First-principles data

With r2SCAN, we obtain for Al on Si's site next to C on Si's site in 3C-SiC (F-43m) (3C polytype, charge -1, Cs symmetry) a mean distance from C to 4 C neighbours (for the defect's C) of 1.677 Å and a net spin moment of 0 μB.